DFT results

r2SCAN meta-GGA predicts that MgHf<sub>2</sub>N [Cmcm, no. 63] has a bulk elastic modulus of 117 GPa.